{"compound": "orthorhombic MgZnC₂N₄", "space_group": "I2₁2₁2₁, #24", "method": "r²SCAN", "formation energy referenced to the I4̄2d phases of ZnCN₂ and MgCN₂ [meV atom⁻¹]": 0.990}
{"compound": "Mg3ZnC4N8", "space_group": "C2", "method": "HSE", "formation energy referenced to the I4̄2d phases of ZnCN₂ and MgCN₂ [meV atom⁻¹]": 0.464}